Simulation summary

formula; symmetry; theory; unscreened Drude plasma frequency ħω_p [eV]; −Re(ε)/Im(ε) at a wavelength of 633 nm; solar absorptance αs (opaque) [%]; daylight transmittance of a 10 nm film [%]; average imaginary part of the interband relative permittivity (800–2500 nm)
TaFe₄Pt intermetallic; F4̄3m, #216; r²SCAN; 2.97; 0.02; 38; 17; 61